Simulation summary

Q: What does DFT (r2SCAN) give for Al3AuMg2 (space group P6_3/mmc)?
A: The bulk modulus B is 87 GPa.

Task: estimate the DFT (r2SCAN) result for Al3CuPd2 (space group P-3m1).
Answer: worst-axis ρ0λ 16.3 ×10⁻¹⁶ Ω m²

Task: estimate the r²SCAN+rVV10 result for Sr3O2I2 (space group C2/m).
Answer: EFG Vzz (O) -1.45 ×10²¹ V/m², asymmetry parameter of the electric field gradient at O 0.15, modulus of the oxygen nuclear quadrupole coupling e²Qq/h 0.896 MHz, highest ν_NQR(O) 0.268 MHz, EFG Vzz (I) 7.83 ×10²¹ V/m² and asymmetry parameter of the electric field gradient at I 0.27

Q: What does r²SCAN+rVV10 give for MoW3Se4S4 (space group P-6m2)?
A: The modulus of elasticity in shear is 39.9 GPa, the tensile modulus is 96.6 GPa, the Poisson's ratio ν is 0.21, the mass density is 7.81 g/cm3, the bulk modulus B is 40.0 GPa and the universal elastic anisotropy (AU) is 5.3.

Q: What does DFT (r2SCAN) give for Y2O2Te (space group Fddd)?
A: The elastic constant C11 is 138 GPa, the elastic constant C12 is 79.5 GPa, the elastic constant C13 is 90.3 GPa, the elastic constant C22 is 202 GPa, the elastic constant C23 is 65.3 GPa and the elastic constant C33 is 180 GPa.

Task: estimate the hybrid DFT (HSE06) result for Al11O15N (space group P1).
Answer: calculated band-gap energy (incl. SOC) 5.96 eV

Task: estimate the DFT (r2SCAN) result for GdZnAl (space group P63/mmc).
Answer: V/N 21.0 Å³ per atom

Task: estimate the DFT (r2SCAN) result for La6CoGe2S14 (space group P3).
Answer: EFG Vzz (Co) 10.7 ×10²¹ V/m², asymmetry parameter of the electric field gradient at Co 0.00, modulus of the cobalt nuclear quadrupole coupling e²Qq/h 109 MHz and highest ν_NQR(Co) 23.4 MHz

Task: estimate the DFT (r2SCAN) result for InNbTa2 (space group P4/mmm).
Answer: optical reflectivity R at 450 nm 55 %, optical reflectivity R at 550 nm 55 %, optical reflectivity R at 633 nm 56 % and optical reflectivity R at 650 nm 56 %

Q: What does DFT (r2SCAN) give for Sn3AuPd4Sr2 (space group P-4m2)?
A: The optical reflectivity R at 450 nm is 46 %, the optical reflectivity R at 550 nm is 53 %, the optical reflectivity R at 633 nm is 65 % and the optical reflectivity R at 650 nm is 67 %.

Task: estimate the DFT (r2SCAN) result for Al6Sr5 (space group P-6m2).
Answer: CIELAB lightness L* 77, CIELAB red-green coordinate a* -1, yellowness (b*) 3 and chroma (C*ab) 3

Task: estimate the DFT (r2SCAN) result for Ag4Sc3 (space group I4/mmm).
Answer: ΔEf -0.25 eV per atom

Task: estimate the r²SCAN+rVV10 result for C16H18S2 (space group P-1).
Answer: mean C Bader volume 10.4 Å³, mean H Bader volume 6.4 Å³ and mean S Bader volume 25.4 Å³

Task: estimate the DFT (r2SCAN) result for CdTlKF6 (space group P312).
Answer: E_hull 53 meV/atom, E_coh per atom 3.42 eV per atom, mass density 4.75 g/cm3 and ΔEf with SOC -2.373 eV per atom

Q: What does DFT (r2SCAN) give for Zn2NiY (space group Cmcm)?
A: The bare conduction-electron plasma energy Ep is 4.40 eV, the minimum unscreened ħω_p over polarizations is 3.43 eV, the first (lowest) plasmon energy is 13.70 eV, the solar absorptivity of the opaque material is 38 %, the daylight transmittance of a 10 nm film is 22 % and the width of the hyperbolic frequency range is 0.00 eV.

Q: What does DFT (r2SCAN) give for Cu4BaAs2 (space group R-3m) (remark: elastically unstable)?
A: The elastic constant C11 is 149 GPa, the elastic constant C12 is 65.8 GPa, the elastic constant C13 is 43.6 GPa, the elastic constant C33 is 144 GPa, the elastic constant C44 is 6.8 GPa and the elastic constant C14 is 25.8 GPa.

Task: estimate the DFT (r2SCAN) result for Ga3Cu2Mg2 (space group C2/m).
Answer: bulk modulus B 82 GPa

Q: What does r²SCAN+U give for CsScPuBr6 (space group P312)?
A: The E_hull is 19 meV/atom and the mass density is 3.96 g/cm3.

Q: What does hybrid DFT (HSE06) give for SnCdNa2 (space group P6_3/mmc)?
A: The calculated band-gap energy (incl. SOC) is 0.00 eV.

Task: estimate the r²SCAN+U result for Ba2AcUO6 (space group P21/c).
Answer: ΔEf -3.50 eV per atom

Task: estimate the DFT (r2SCAN) result for Hf4CoNi (space group I422).
Answer: ΔEf -0.26 eV per atom

Q: What does r²SCAN+rVV10 give for Cs3Np2OCl10 (space group I4/mmm)?
A: The Np–O nearest-neighbor distance is 2.04 Å, the Np–Cl nearest-neighbor distance is 2.58 Å and the Cs–Cl nearest-neighbor distance is 3.51 Å.

Q: What does DFT (r2SCAN) give for Ta4RhIr3 (space group Pmmm)?
A: The modulus of elasticity in shear is 107 GPa, the tensile modulus is 285 GPa, the Poisson's ratio ν is 0.33, the mass density is 18.5 g/cm3, the bulk modulus B is 284 GPa and the universal elastic anisotropy (AU) is 0.90.

Q: What does DFT (r2SCAN) give for V4MgS8 (space group F-43m)?
A: The V/N is 18.5 Å³ per atom.

Q: What does r²SCAN+rVV10 give for MgBaSb2 (space group P4/nmm)?
A: The optical reflectivity R at 450 nm is 34 %, the optical reflectivity R at 550 nm is 25 %, the optical reflectivity R at 633 nm is 19 % and the optical reflectivity R at 650 nm is 19 %.

Task: estimate the DFT (r2SCAN) result for Ir2La4Sb (space group Cmcm).
Answer: mean La Bader volume 25.3 Å³, mean Ir Bader volume 33.9 Å³ and mean Sb Bader volume 44.9 Å³

Task: estimate the DFT (r2SCAN) result for Pd6Pt2Sn (space group C2/m) (remark: metallic, and in good metals electrons carry most of the heat).
Answer: bulk modulus divided by modulus of rigidity 3.77, compressional wave velocity 4.38 km/s, shear wave velocity 1.94 km/s, Debye velocity 2.19 km/s, Debye temperature 261 K and minimum phonon thermal conductivity 0.74 W/(m·K)

Task: estimate the DFT (r2SCAN) result for Nb2YbBa3O9 (space group P-3m1).
Answer: plasma frequency ωp 1.19 eV, RMS Fermi velocity 1.25 ×10⁵ m/s, bulk resistivity × electron mean free path 60.4 ×10⁻¹⁶ Ω m², minimum plasma frequency 1.16 eV, max. plasma freq. 1.21 eV and resistivity scaling figure of merit ρλ for the best axis 58.2 ×10⁻¹⁶ Ω m²

Q: What does DFT (r2SCAN) give for Rb2LiRhF6 (space group Fm-3m)?
A: The 4p orbital population per Rb atom (occupied states) is 6.0, the DOS-weighted average of E − E_VBM over occupied Rb 4p states is -8.78 eV, the 4d orbital population per Rh atom (occupied states) is 7.1, the DOS-weighted average of E − E_VBM over occupied Rh 4d states is -1.83 eV, the 2p orbital population per F atom (occupied states) is 5.7 and the DOS-weighted average of E − E_VBM over occupied F 2p states is -3.86 eV.

Q: What does DFT (r2SCAN) give for PaNiCaS4 (space group P2_1/m)?
A: The ΔEf is -1.61 eV per atom.

Q: What does hybrid DFT (HSE06) give for SnFeNiO4 (space group Imma)?
A: The calculated energy gap is 1.63 eV.

Q: What does DFT (r2SCAN) give for double perovskite ReYBa2O6?
A: The volume-normalised absorption cross-section of a small spherical particle in water over 400–700 nm is 0.13 μm²/μm³ and the volume-normalised absorption cross-section of a small spherical particle in water over 700–1350 nm is 0.90 μm²/μm³.